## K5CuSb2 in R-3m, Sn substituting for Sb, under +1.2% of biaxial strain in the (0001) plane (on the ordered crystal's own axes), 1 in 8
BLYP+U results
net spin moment of the cell: 1 μB
largest spin moment on one atom: 0.291 μB

## Sn2GeSiO8 in Pm, Al substituting for Sn (site 2 of 2), 25% Al
vdW-DF-cx results
remark: doubtful
net spin moment of the cell: 0.114 μB
largest spin moment on one atom: 0.041 μB

## MgI2, Te substituting for I in a sheet, 1 in 24
PBE results
net spin moment of the cell: 1 μB
largest spin moment on one atom: 0.328 μB

## RbKBrI in P4/mmm, #123, neutral vacant bromine site (VBr), periodic cell with 32 atoms
PBE results
remark: doubtful: the moment doesn't fit the electron count, so bands are partly filled on this k-mesh
net spin moment of the cell: 0.790 μB
largest spin moment on one atom: 0.012 μB